According to PBEsol, an ultrathin sheet of AuBr has an ionization potential (IP) of 5.23 eV.